Calculated properties

Calculations on Lu-doped monoclinic Hf0.5Zr0.5O2 (P21/c) with Lu on 6.25% of cation sites and charge-compensating vacancies on 1.56% of O sites (on a (001) polar-phase template at 0% epitaxial strain, in its own energetically favored orientation, one Hf15Zr15Lu2O63 quasirandom configuration) with r²SCAN+rVV10 yield a density of 8.092 g/cm³ and an effective polar phonon frequency of 346 cm-1.

Calculations on Sc-doped monoclinic HfO2 (P21/c) with Sc on 6.25% of cation sites and charge-compensating vacancies on 1.56% of O sites (on a (111) polar-phase template at -1% epitaxial strain, in its own energetically favored orientation, one Hf30Sc2O63 quasirandom configuration) with r²SCAN+rVV10 (remark: the monoclinic phase is strongly distorted) yield a density of 9.715 g/cm³ and an effective polar phonon frequency of 299 cm-1.

Calculations on polar o-phase HfO2 (Pca2_1) doped with Al on 6.25% of cation sites, with 1.56% of the O sites vacant for charge compensation and a further 1.56% vacant uncompensated (σ = 0, single SQS configuration, Hf30Al2O62) with r²SCAN+rVV10 yield a density of 10.171 g/cm³ and an effective polar phonon frequency of 298 cm-1.

With r²SCAN+rVV10, we obtain for wurtzite AlN with Be on 12.5% of the cation sites and Ge on 12.5% of the cation sites (stress-free, one quasi-random Al36Be6Ge6N48 cell) a density of 3.644 g/cm³, an effective polar phonon frequency (perpendicular to c) of 641 cm-1 and an effective polar phonon frequency (along c) of 597 cm-1.